Calculated properties

1. NaGaCr2O4 in R3m: r2SCAN+U DOS at EF 0.03 per eV per atom
2. CoRu2S6 in Pbca: r2SCAN+rVV10 DOS at EF 0.13 per eV per atom
3. Co2In2Si3 in P-3m1: r2SCAN DOS at EF 0.33 per eV per atom
4. V4Si in R32: r2SCAN DOS at EF 1.24 per eV per atom
5. HfNbNi₂ in Pm: r2SCAN DOS at EF 0.79 per eV per atom
6. CoAu₂Mo₂Te₅ in P2₁/m: r2SCAN+rVV10 DOS at EF 0.15 per eV per atom
7. RhZrTe₄ in P3̄m1: r2SCAN+rVV10 DOS at EF 0.56 per eV per atom
8. Sr₃Sc₃Sb₄ in C2/m: r2SCAN DOS at EF 0.24 per eV per atom